Calculated properties

r²SCAN gives LaMn3AlN4 (space group Pmm2) a largest atomic magnetic moment of 3.25 μ_B, a saturation magnetisation μ_0M_s of 0.12 T, a magnitude of the spin polarisation P at the Fermi energy of 31 % and an energy advantage of parallel spin alignment over the best alternative arrangement of -161 meV per magnetic atom.
r²SCAN+U gives Cr3S4 (space group I41/amd) a largest atomic magnetic moment of 3.34 μ_B, a saturation magnetisation μ_0M_s of 0.92 T, a magnitude of the spin polarisation P at the Fermi energy of 100 % and an energy advantage of parallel spin alignment over the best alternative arrangement of 43 meV per magnetic atom. As measured, Cr3S4 (monoclinic, C2/m) has an ordered moment of 2.3 μB (for Cr, neutron diffraction).
r²SCAN gives V9Cr3Ni4 (space group P4/mmm) (remark: the magnetic order is undecided) a largest atomic magnetic moment of 2.45 μ_B, a saturation magnetisation μ_0M_s of 0.01 T and a magnitude of the spin polarisation P at the Fermi energy of 14 %.
r²SCAN+rVV10 gives TlFeTe2 (space group Fdd2) a largest atomic magnetic moment of 3.33 μ_B, a saturation magnetisation μ_0M_s of 0.00 T and an energy advantage of parallel spin alignment over the best alternative arrangement of -342 meV per magnetic atom.
r²SCAN predicts that GdNbSiN4 (space group Pna21) (remark: the magnetic order is undecided) has a largest atomic magnetic moment of 6.87 μ_B, a saturation magnetisation μ_0M_s of 0.00 T and an energy advantage of parallel spin alignment over the best alternative arrangement of 0.0 meV per magnetic atom.
r²SCAN gives Sm6Fe2Ga (space group Immm) (remark: 4f moments left out) a largest atomic magnetic moment of 2.47 μ_B, a saturation magnetisation μ_0M_s of 0.00 T, a magnitude of the spin polarisation P at the Fermi energy of 0.00 % and an energy advantage of parallel spin alignment over the best alternative arrangement of -22 meV per magnetic atom.
r²SCAN predicts that SrCu2F6 (space group P21/c) has a largest atomic magnetic moment of 0.74 μ_B, a saturation magnetisation μ_0M_s of 0.00 T and an energy advantage of parallel spin alignment over the best alternative arrangement of -22 meV per magnetic atom.
r²SCAN+rVV10 predicts that La3MoAs5 (space group P21/m) (remark: the magnetic order is undecided) has a largest atomic magnetic moment of 0.13 μ_B, a saturation magnetisation μ_0M_s of 0.00 T, a magnitude of the spin polarisation P at the Fermi energy of 0.00 % and an energy advantage of parallel spin alignment over the best alternative arrangement of 0.0 meV per magnetic atom.
r²SCAN gives SrCoSb2S5 (space group P21/c) a largest atomic magnetic moment of 2.31 μ_B, a saturation magnetisation μ_0M_s of 0.00 T and an energy advantage of parallel spin alignment over the best alternative arrangement of -61 meV per magnetic atom.
r²SCAN gives SrGaRuO5 (space group C2/c) a largest atomic magnetic moment of 1.42 μ_B, a saturation magnetisation μ_0M_s of 0.00 T and an energy advantage of parallel spin alignment over the best alternative arrangement of -128 meV per magnetic atom.
r²SCAN gives MnFeN2 (space group I-42d) a largest atomic magnetic moment of 3.21 μ_B, a saturation magnetisation μ_0M_s of 0.27 T, a magnitude of the spin polarisation P at the Fermi energy of 100 % and an energy advantage of parallel spin alignment over the best alternative arrangement of -434.8 meV per magnetic atom.
r²SCAN+U predicts that RhVOF4 (space group P-1) (remark: the magnetic order is undecided) has a largest atomic magnetic moment of 1.53 μ_B, a saturation magnetisation μ_0M_s of 0.27 T and an energy advantage of parallel spin alignment over the best alternative arrangement of 0.0 meV per magnetic atom.